Simulation summary

At the DFT-r2SCAN level, RbGaO2 in Pbca shows a shear modulus of 33 GPa and a Young's modulus of 85 GPa.
According to r2SCAN+U, Mg24CrV5O30 in P1 has a shear modulus of 109 GPa and a Young's modulus of 268 GPa.
According to DFT-r2SCAN, Li₁₇Zn₁₅N₁₆ in Cmm2 has a shear modulus of 91 GPa and a Young's modulus of 220 GPa.
According to DFT-r2SCAN, KC3H3O4N2·H2O in Pnnm has a shear modulus of 10 GPa and a Young's modulus of 27 GPa.
According to DFT-r2SCAN, HZO (HfZrO₄) in P2/c has a shear modulus of 73 GPa and a Young's modulus of 192 GPa.
According to DFT-r2SCAN, NaMgAlB26C6N20 in P312 has a shear modulus of 83 GPa and a Young's modulus of 202 GPa.
According to DFT-r2SCAN, KSc₂Hf₂N₅ in R3̄m has a shear modulus of 106 GPa and a Young's modulus of 262 GPa.
According to DFT-r2SCAN, PbAl4O8 in C2/m has a shear modulus of 83 GPa and a Young's modulus of 212 GPa.
According to r2SCAN+rVV10, Ag₂HgGeTe₃S in Cm has a shear modulus of 12 GPa and a Young's modulus of 32 GPa.
At the r2SCAN+rVV10 level, Ca₃LaAsSe₃ in I4̄3m shows a shear modulus of 38 GPa and a Young's modulus of 92 GPa.
At the DFT-r2SCAN level, Sr₈MgAl₃Nb₄O₂₄ in Pm3̄m shows a shear modulus of 105 GPa and a Young's modulus of 261 GPa.
At the DFT-r2SCAN level, Ir2Al in P2/m shows a shear modulus of 141 GPa and a Young's modulus of 363 GPa.
At the DFT-r2SCAN level, PrNiRhAs₂ in P4/nmm shows a shear modulus of 62 GPa and a Young's modulus of 162 GPa.
At the r2SCAN+rVV10 level, Ni₂Nb₉S₆ in P6̄2m shows a shear modulus of 60 GPa and a Young's modulus of 155 GPa.
According to DFT-r2SCAN, Ba₂InSbO₆ in Fm3̄m has a shear modulus of 90 GPa and a Young's modulus of 225 GPa.
According to DFT-r2SCAN, ZrTiCo₄ in F4̄3m has a shear modulus of 76 GPa and a Young's modulus of 197 GPa.
At the DFT-r2SCAN level, BeAlF5 in Pnma shows a shear modulus of 42 GPa and a Young's modulus of 102 GPa.
According to DFT-r2SCAN, YMnFeO4 in C2/m has a shear modulus of 55 GPa and a Young's modulus of 145 GPa.
According to DFT-r2SCAN, La3Co4Si2B2Br in P4/mmm has a shear modulus of 22 GPa and a Young's modulus of 61 GPa.
At the DFT-r2SCAN level, Zr3SnO8 in P-43m shows a shear modulus of 45 GPa and a Young's modulus of 126 GPa.
At the r2SCAN+rVV10 level, Cd(OH)Cl in R-3m shows a shear modulus of 15 GPa and a Young's modulus of 39 GPa.
At the DFT-r2SCAN level, TaMoN₂ in P6̄m2 shows a shear modulus of 186 GPa and a Young's modulus of 477 GPa.
According to DFT-r2SCAN, Ba₃CaMgSi₂N₆ in Cc has a shear modulus of 33 GPa and a Young's modulus of 87 GPa.
At the DFT-r2SCAN level, NiCuAl₃ in P3m1 shows a shear modulus of 95 GPa and a Young's modulus of 229 GPa.